DFT results

| crystal | symmetry | system | method | remark | result |
|---|---|---|---|---|---|
| TaWCr2P4 | Amm2 | - | AM05 | - | computed energy band gap 0.00 eV |
| Si1 Ta1 | I-4m2 | - | PBEsol | - | ρ<sub>calc</sub> 10.56 g/cm³; average distance from each atom to its closest neighbor 2.517 Å; a-axis lattice constant 4.834 Å; unit-cell parameter c 2.812 Å; average Ta-site bond length (6 nearest neighbors) 2.616 Å |
| ordered Mg<sub>0.2</sub>Zn<sub>0.8</sub>S | R3m | - | PBE+D3(BJ) | - | computed smallest direct gap 2.107 eV |
| Al1 B1 N1 P1 | P-6m2 | - | PBE+D3(BJ) | doubtful: the gap is so narrow that the bands may be crossed or inverted | computed smallest direct gap 0.455 eV |
| Cs1 K1 Mg1 Se2 | P-4m2 | P = 4.5 GPa | HSE06@PBE | - | computed smallest direct gap 3.042 eV |
| ordered Sn<sub>0.25</sub>Si<sub>0.75</sub>C | P-43m | uniaxial strain ε = +0.8% along [111] | r2SCAN | - | harmonic average of the effective mass of holes over crystal directions 0.587 m₀; total energy per atom referenced to zero strain 1.044 meV/atom; uniaxial stress σ (positive in tension) 3.593 GPa |
| cubic double perovskite caesium silver indium bromide | - | P = 6 GPa | PBEsol | - | average volume per atom 28.2 Å3/atom |
| ordered In<sub>0.75</sub>Ga<sub>0.25</sub>N | P3m1 | biaxial ε<sub>∥</sub> = -1%, (0001) plane | PBEsol | - | average volume per atom 14.3 Å3/atom |